DFT results

Within HSE06 ΔSCF on r²SCAN+rVV10 geometries, an F atom (bonded to Si; accepting an H bond from O; one of 2 alike) of intact adsorbed SiF2 on a-Al2O3 (7.2 OH/nm²) (coverage 0.90 per nm²) (remark: not checked against measurements; one small patch, and a learned potential made the glass; the surface is metastable, as it has a lower form; a bond of the surface opens) is found to have a F 1s binding energy shift relative to F bonded to Si in gas-phase SiF2 of -2.46 eV. A Zn atom (neighbours O at 1.90, 1.92 and 1.96 Å; H at 1.89 Å; nearest metal Ga at 2.95 Å; 1.89 Å from the defect) at an O vacancy holding one H (charge 0; as H on metal; the missing O was bonded to 2 In, 1 Ga and 1 Zn; nearest metals In at 1.9 Å, Zn at 2.0 Å, Ga at 2.6 Å, In at 2.6 Å and Zn at 3.0 Å) in amorphous In-Ga-Zn-O (In:Ga:Zn = 1:3:6) was studied in LAK on r²SCAN geometries (remark: not checked against measurements; a learned potential made the glass; the isotropic part lacks core polarization; this form is never the stable one in HSE06), where its ⁶⁷Zn Fermi contact coupling constant equals 9.7 MHz, its smallest-magnitude principal component of the zinc-67 hyperfine interaction equals 8.5 MHz, its ⁶⁷Zn hyperfine tensor eigenvalue of second-largest magnitude equals 9.1 MHz and its largest-magnitude principal value of the ⁶⁷Zn hyperfine tensor equals 11.4 MHz.